orthorhombic BiAu₂Sr₂ (space group Cmmm, No. 65) | PBEsol | volume: 27.4 Å³/atom
rhombohedral GaCo₃Mg₂ (space group R3̄m, No. 166) | TPSS | density of states within about 0.2 eV of the Fermi level: 0.580 states/eV per atom | spin polarisation near the Fermi level: -37.66 % | largest spin moment on one atom: 1.383 μB
CdHg5S5Se (space group P3m1) | HSE06 | formation energy: -0.31 eV/atom
Nb7Sn (space group I4/mmm), -1.2% biaxial strain in the (110) plane | LDA | density of states within about 0.2 eV of the Fermi level: 1.198 states/eV per atom
C3H12TlN (space group R3m), at 3 GPa | r²SCAN+D3(BJ) (remark: doubtful) | electron effective mass: 2.41 m_e
ZnSnSe₂, ultrathin sheet | r2SCAN (remark: doubtful) | electron affinity: 3.94 eV
A15 Nb3Sn (space group Pm-3n) | r2SCAN | lattice constant a: 5.304 Å | density: 8.845 g/cm³ | mean distance to the nearest neighbour: 2.730 Å | shortest distance from Sn to its first shell of neighbours: 2.965 Å | longest distance from Sn to its first shell of neighbours: 2.965 Å [experimental value: a = 5.287 Å (explosively synthesised, disordered, traces of unreacted elements), density 8.91 g/cm³ (x-ray lattice parameters)]
hexagonal AuAlB₄ (space group P6/mmm, No. 191) | CHGNet 0.3.0 (machine-learned potential) (remark: doubtful: it relaxed to a cell whose proportions differ from the given one's by over 8%) | volume: 10.0 Å³/atom
Mn2PdAu3 (space group Cmmm) | PBEsol | formation energy: -0.08 eV/atom
thiourea (thiocarbamide) phase VI (space group Pnma, No. 62), under an applied pressure of 1 GPa | r²SCAN+D3(BJ) | longest distance from S to its first shell of neighbours: 1.710 Å | change in volume: -6.147 %
trigonal MnNi₂ (space group P3̄m1, No. 164) | HSE06 (remark: not the ground state; doubtful: it includes the strain energy of another functional's geometry) | formation energy: 0.05 eV/atom
orthorhombic Zn₂PdCu₃Ca (space group Fmm2, No. 42) | vdW-DF | calculated band gap: 0.00 eV